Simulation summary

Cu (copper) (Fm3̄m), (111) cleavage with Mo replacing Cu atoms at the fracture plane, 4.52 Mo atoms/nm² (1 per 4 primitive surface cells), charge-neutral supercell, cleaved between atomic layers 2.06 Å apart / RPBE on rescaled r²SCAN geometries (remark: not checked against measurements) / change in the rigid work of separation per Mo atom (from the pure crystal's) 0.30 eV / peak traction (in rigid separation, estimated at r2SCAN's peak opening) 18.9 GPa / relative change in the peak traction (from the pure crystal's, estimated at r2SCAN's peak opening) 8.8 %
Al (aluminum) (Fm3̄m), (111) cleavage with Mo replacing Al atoms at the fracture plane, 3.63 Mo atoms/nm² (1 per 4 primitive surface cells), charge-neutral supercell, cleaved between atomic layers 2.30 Å apart / r²SCAN (remark: not checked against measurements) / change in the rigid work of separation per Mo atom (from the pure crystal's) 0.65 eV / peak traction (in rigid separation) 16.4 GPa / relative change in the peak traction (from the pure crystal's) 20.6 %